1. C₈H₁₀K₄O₁₃ (C2): r²SCAN powder SHG coefficient 0.17 pm/V, max. d_SHG (all polarizations parallel) 0.23 pm/V, Miller's rule coefficient Δ 0.069 pm/V
2. BaZnB₂O₅ (C2): r²SCAN powder SHG coefficient 1.69 pm/V, max. d_SHG (all polarizations parallel) 2.81 pm/V, Miller's rule coefficient Δ 0.256 pm/V
3. Rb2Se2 (P-62m): r²SCAN powder SHG coefficient 0.24 pm/V, max. d_SHG (all polarizations parallel) 0.34 pm/V, Miller's rule coefficient Δ 0.020 pm/V
4. BaGa₂GeSe₆ (BGGSe) (P1): r²SCAN powder SHG coefficient 29.1 pm/V, max. d_SHG (all polarizations parallel) 47.2 pm/V, Miller's rule coefficient Δ 0.165 pm/V
5. Zn₃BeSe₄ (P-43m): r²SCAN powder SHG coefficient 12.4 pm/V, max. d_SHG (all polarizations parallel) 17.0 pm/V, refractive index 2.485, Miller's rule coefficient Δ 0.090 pm/V
6. BaPtTeO6 (P312): r²SCAN powder SHG coefficient 1.74 pm/V, max. d_SHG (all polarizations parallel) 2.52 pm/V, Miller's rule coefficient Δ 0.063 pm/V
7. Cu₂CrS₄ (I-42m): r²SCAN powder SHG coefficient 88.5 pm/V, max. d_SHG (all polarizations parallel) 121 pm/V, Miller's rule coefficient Δ 0.174 pm/V
8. Cd2ZnTe2Se (Cmc21): r²SCAN powder SHG coefficient 23.7 pm/V, max. d_SHG (all polarizations parallel) 47.3 pm/V, Miller's rule coefficient Δ 0.102 pm/V
9. half-Heusler ScPtSb: r²SCAN powder SHG coefficient 370 pm/V, max. d_SHG (all polarizations parallel) 506 pm/V, refractive index 3.998, Miller's rule coefficient Δ 0.110 pm/V
10. RbMgAsO4·6H2O (Pmn21): r²SCAN powder SHG coefficient 0.45 pm/V, max. d_SHG (all polarizations parallel) 0.71 pm/V, Miller's rule coefficient Δ 0.192 pm/V
11. BiMg₂SbO₆ (R3): r²SCAN powder SHG coefficient 2.33 pm/V, max. d_SHG (all polarizations parallel) 3.94 pm/V, Miller's rule coefficient Δ 0.057 pm/V
12. Sr₂MgBiSb (Cmc2₁): r²SCAN powder SHG coefficient 10.1 pm/V, max. d_SHG (all polarizations parallel) 15.2 pm/V, Miller's rule coefficient Δ 0.020 pm/V
13. Cs₃SbO₃ (P2₁3): r²SCAN powder SHG coefficient 0.18 pm/V, max. d_SHG (all polarizations parallel) 0.24 pm/V, refractive index 1.808, Miller's rule coefficient Δ 0.015 pm/V
14. Zn₂Ti₃O₈ (P6₃mc): r²SCAN powder SHG coefficient 2.44 pm/V, max. d_SHG (all polarizations parallel) 4.38 pm/V, Miller's rule coefficient Δ 0.032 pm/V
15. Sr4Al6O12S (I-43m): r²SCAN powder SHG coefficient 0.63 pm/V, max. d_SHG (all polarizations parallel) 0.86 pm/V, refractive index 1.636, Miller's rule coefficient Δ 0.133 pm/V
16. Ba2Ti6O11N2 (Cm): r²SCAN powder SHG coefficient 4.11 pm/V, max. d_SHG (all polarizations parallel) 6.60 pm/V, Miller's rule coefficient Δ 0.038 pm/V
17. Ag₃PSe₄ (I-42m): r²SCAN powder SHG coefficient 61.4 pm/V, max. d_SHG (all polarizations parallel) 83.9 pm/V, Miller's rule coefficient Δ 0.125 pm/V
18. Ca4SbPO (I4mm): r²SCAN powder SHG coefficient 2.23 pm/V, max. d_SHG (all polarizations parallel) 4.74 pm/V, Miller's rule coefficient Δ 0.010 pm/V
19. SrCaHf2O6 (Pmc21): r²SCAN powder SHG coefficient 0.17 pm/V, max. d_SHG (all polarizations parallel) 0.30 pm/V, Miller's rule coefficient Δ 0.006 pm/V
20. AgGaGeSe4 (I-4): r²SCAN powder SHG coefficient 49.4 pm/V, max. d_SHG (all polarizations parallel) 67.6 pm/V, Miller's rule coefficient Δ 0.164 pm/V
21. MgHg2CdTe4 (I-42m): r²SCAN powder SHG coefficient 121 pm/V, max. d_SHG (all polarizations parallel) 165 pm/V, Miller's rule coefficient Δ 0.243 pm/V
22. Mg2CdZn2S5 (I-4m2): r²SCAN powder SHG coefficient 5.00 pm/V, max. d_SHG (all polarizations parallel) 6.83 pm/V, Miller's rule coefficient Δ 0.099 pm/V
23. NaAlP₂S₆ (Fdd2): r²SCAN powder SHG coefficient 2.14 pm/V, max. d_SHG (all polarizations parallel) 3.89 pm/V, Miller's rule coefficient Δ 0.063 pm/V
24. LiH₂PO₄ (lithium dihydrogen phosphate) (Pna2₁): r²SCAN powder SHG coefficient 0.29 pm/V, max. d_SHG (all polarizations parallel) 0.38 pm/V, Miller's rule coefficient Δ 0.153 pm/V